First-principles data

- NaBaSb (space group No. 216): RPA@r2SCAN formation energy -0.94 eV per atom